We ran r2SCAN+SOC on Sc$_{2}$YS$_{3}$ (space group P$\bar{3}$m1, No. 164) and found that its mean atomic volume is 18.8 Å3/atom.